PBEsol ΔSCF on r2SCAN+rVV10 geometries predicts that a C atom (in C9H21O3Ti; bonded to H, O and 2 C; C-O 1.45 Å, C-C 1.51 to 1.52 Å; one of 2 alike) of the adsorbed product of the step Ti(OiPr)4 → Ti(OiPr)3* + OiPr* on bare anatase-phase TiO2 (101) substrate (at a coverage of 0.86/nm²) (remark: its lab check passed, but had no case like this; the product may have lower forms) has a C 1s core-level binding energy (CLBE, from the surface's pre-adsorption vacuum level, aligned to one measured peak) of 291.92 eV.

PBEsol ΔSCF on r2SCAN+rVV10 geometries gives a C atom (in C5HF6O2; bonded to 3 F and C; one of 2 alike) of reacted hexafluoroacetylacetone (enol) (split into C5HF6O2 (on Mg) and H (on O)) on bare MgO(100) (coverage 0.71 per nm²) (remark: its lab check passed, but had no case like this; other products may be lower; less sure, as electrons probably drifted into a level that the hole pulls down) a C 1s core-level binding energy (CLBE, from the surface's pre-adsorption vacuum level, aligned to one measured peak) of 296.93 eV.

PBEsol ΔSCF on r2SCAN+rVV10 geometries predicts that a C atom (bonded to 2 H, N and C; one of 4 alike) of intact adsorbed SiH2(NEt2)2 on adsorbate-free Mo(110) (at a coverage of 0.65/nm²) (remark: its lab check passed, but had no case like this; at best metastable, as a reacted form is lower) has a C 1s core-level binding energy (CLBE, Fermi-level reference, aligned to one measured peak) of 285.70 eV.

HSE06 ΔSCF on r2SCAN+rVV10 geometries predicts that a C atom (in C2H6Ga; bonded to 3 H and C) of the adsorbed product of the step O-GaEt2* → O-GaHEt* + CH2=CH2 (earlier: GaEt3 binds at O-H and loses Et as C2H6) on α-cristobalite SiO2(101) with 4.9 single silanols per nm² (coverage 0.61 per nm²) (remark: its lab check passed, but had no case like this; the product may have lower forms) has a C 1s core-level binding energy (CLBE, from the surface's pre-adsorption vacuum level, aligned to one measured peak) of 289.92 eV.

PBEsol ΔSCF on r2SCAN+rVV10 geometries predicts that a C atom (bonded to 3 H and Si; one of 3 alike) of intact adsorbed SiMe3(NMe2) on adsorbate-free Ta(110) (at a coverage of 0.81/nm²) (remark: its lab check passed, but had no case like this; the hole is probably overscreened in this small cell; a charge-transfer final state, so the main line may lie higher) has a C 1s core-level binding energy (CLBE, Fermi-level reference, aligned to one measured peak) of 285.23 eV.

RPBE ΔSCF on r2SCAN+rVV10 geometries predicts that a C atom (in C2H5; bonded to 3 H and C; one of 2 alike) of the adsorbed product of the step ZnEt* → Zn* + Et* (earlier: ZnEt2 dissociates at its bond to Et) on adsorbate-free Pt(111) (at a coverage of 0.94/nm²) (remark: its lab check passed, but had no case like this; the program warned about the relaxation's electronic state; the product may have lower forms) has a C 1s core-level binding energy (CLBE, Fermi-level reference, aligned to one measured peak) of 283.74 eV.

r2SCAN ΔSCF on r2SCAN+rVV10 geometries gives a C atom (in C8H20N2OTa; bonded to N and 3 C) of the adsorbed product of the step O-Ta(NtBu)(NEt2)2* + H2O → O-Ta(NtBu)(NEt2)(OH)* + HNEt2 (earlier: Ta(NtBu)(NEt2)3 binds at O-H and loses NEt2 as HNEt2) on surface-hydroxylated m-HfO2(-111) (2.3 OH_t and 2.3 OH_br per nm²) (at a coverage of 0.76/nm²) (remark: its lab check passed, but had no case like this; the product may have lower forms) a C 1s core-level binding energy (CLBE, from the surface's pre-adsorption vacuum level, aligned to one measured peak) of 290.64 eV.

RPBE ΔSCF on r2SCAN+rVV10 geometries gives a C atom (bonded to 3 H and N; C-N 1.44 Å) of intact adsorbed Al(NMe2)3 on bare Ir(111) (coverage 0.98 per nm²) (remark: its lab check passed, but had no case like this) a C 1s core-level binding energy (CLBE, Fermi-level reference, aligned to one measured peak) of 284.72 eV.

r2SCAN ΔSCF on r2SCAN+rVV10 geometries predicts that a C atom (in CF; bonded to F, and to 4 W of the surface) of reacted CF2 (split into CF (on W) and F (on W)) on adsorbate-free W(110) (at a coverage of 0.88/nm²) (remark: its lab check passed, but had no case like this; other products may be lower) has a C 1s core-level binding energy (CLBE, Fermi-level reference, aligned to one measured peak) of 284.52 eV.

HSE06 ΔSCF on r2SCAN+rVV10 geometries gives a C atom (bonded to O and Co; one of 2 alike) of intact adsorbed CoCp(CO)2 on clean GaAs(110) (at a coverage of 0.74/nm²) (remark: its lab check passed, but had no case like this; less sure, as electrons probably drifted into a level that the hole pulls down) a C 1s core-level binding energy (CLBE, from the surface's pre-adsorption vacuum level, aligned to one measured peak) of 292.93 eV.

r2SCAN ΔSCF on r2SCAN+rVV10 geometries predicts that a C atom (in a molecule with no bond to the surface; bonded to 2 C and S) of intact adsorbed PhSH on hydroxylated α-Al2O3(0001) slab carrying 15.3 bridging OH groups per square nanometer of surface (at a coverage of 0.73/nm²) (remark: its lab check passed, but had no case like this) has a C 1s core-level binding energy (CLBE, from the surface's pre-adsorption vacuum level, aligned to one measured peak) of 290.05 eV.

PBEsol ΔSCF on r2SCAN+rVV10 geometries predicts that a C atom (bonded to H and 2 N; C-N 1.32 to 1.34 Å) of intact adsorbed 1,2,4-triazole on adsorbate-free Co(0001) (at a coverage of 1.19/nm²) (remark: its lab check passed, but had no case like this; a charge-transfer final state, so the main line may lie higher) has a C 1s core-level binding energy (CLBE, Fermi-level reference, aligned to one measured peak) of 286.28 eV.

r2SCAN ΔSCF on r2SCAN+rVV10 geometries gives a C atom (bonded to 3 H and C; one of 2 alike) of intact adsorbed ZnEt2 on bare Si0.5Ge0.5(100), with buckled dimers (p(2×2)) (coverage 0.82 per nm²) (remark: its lab check passed, but had no case like this; one random arrangement of the alloy; at best metastable, as a reacted form is lower) a C 1s core-level binding energy (CLBE, from the surface's pre-adsorption vacuum level, aligned to one measured peak) of 288.95 eV.

HSE06 ΔSCF on r2SCAN+rVV10 geometries gives a C atom (bonded to 3 H and Si; one of 3 alike) of intact adsorbed SiMe3(NMe2) on a-Ta2O5 (4.7 OH/nm²) (at a coverage of 0.79/nm²) (remark: its lab check passed, but had no case like this; one small patch, and a learned potential made the glass; the surface is metastable, as it has a lower form; at best metastable, as a reacted form is lower) a C 1s core-level binding energy (CLBE, from the surface's pre-adsorption vacuum level, aligned to one measured peak) of 288.78 eV.

RPBE ΔSCF on r2SCAN+rVV10 geometries predicts that a C atom (in C2H5S; bonded to 3 H and C) of reacted EtSH (split into C2H5S (on Ni) and H (on Ni)) on adsorbate-free Ni(111) (at a coverage of 1.20/nm²) (remark: its lab check passed, but had no case like this; other products may be lower; the hole is probably overscreened in this small cell) has a C 1s core-level binding energy (CLBE, Fermi-level reference, aligned to one measured peak) of 284.85 eV.

HSE06 ΔSCF on r2SCAN+rVV10 geometries gives a C atom (bonded to 3 H and N; the higher in binding energy of 2 such) of intact adsorbed 1,3-dimethylimidazol-2-ylidene on hydroxylated m-ZrO2(-111) at a bridging OH coverage of 4.5 nm⁻² (at a coverage of 0.75/nm²) (remark: its lab check passed, but had no case like this; a bond of the surface opens) a C 1s core-level binding energy (CLBE, from the surface's pre-adsorption vacuum level, aligned to one measured peak) of 291.47 eV.